Formula; Space group; Functional; Remark; Result; experimental value
CdS; R3m; optB88-vdW; -; theoretical minimum direct band gap 0.992 eV; CdS (P63mc): band gap 2.42 eV (bulk)
hexagonal TaAl intermetallic; P-6m2, #187; EAM (force field); doubtful: it relaxed to a cell whose proportions differ from the given one's by over 8%; volume 18 Å³ per atom; -